optPBE-vdW run on Pt6Zn8Al in R-3, (0001) surface, 10.3 Å film finished: near-Fermi-level density of states (DOS, window half-width ≈ 0.2 eV) = 0.407 states/eV per atom
r2SCAN+rVV10 run on CaZr4Zn5 in P4/mmm, (101) surface, 9.9 Å film finished: surface energy σ = 1.91 J m⁻²